First-principles data

Crystal; Space group; Case; Functional; Result
Sc3O; P6322, hexagonal; -; DFT-r2SCAN; N(E) within ~0.2 eV of EF 1.260 states/eV per atom
HfIr; P4/mmm, tetragonal; -; DFT-HSE06; "N(E) within ~0.2 eV of EF 0.483 states/eV per atom; average Fermi velocity 7.214 10⁵ m/s"
Cu2FeAlO4; P-3m1, trigonal; -; DFT (LDA); "N(E) within ~0.2 eV of EF 0.462 states/eV per atom; spin polarisation near the Fermi level -93.91 %; maximum atom-resolved spin moment 1.012 μB"
ZrAgZn; P-62m; -; DFT (LDA); N(E) within ~0.2 eV of EF 0.828 states/eV per atom
Co4Ga; I4/m, tetragonal; -; TM; "N(E) within ~0.2 eV of EF 1.183 states/eV per atom; spin polarisation near the Fermi level -67.82 %; maximum atom-resolved spin moment 1.479 μB"
NbVRu4Zn2; P4/mmm, tetragonal; -; LAK; N(E) within ~0.2 eV of EF 0.534 states/eV per atom
Ca4Ag3Ge; R-3m, rhombohedral; uniaxially strained by +0.8% along [11-20]; DFT-PBEsol; "N(E) within ~0.2 eV of EF 0.427 states/eV per atom; total energy per atom referenced to zero strain 0.289 meV per atom; tension-positive uniaxial stress 0.539 GPa"
Ru2NiAl3; P4/mmm, tetragonal; uniaxially strained by +1.6% along [001]; DFT-PBEsol; "N(E) within ~0.2 eV of EF 0.553 states/eV per atom; total energy per atom referenced to zero strain 2.290 meV per atom; tension-positive uniaxial stress 3.925 GPa"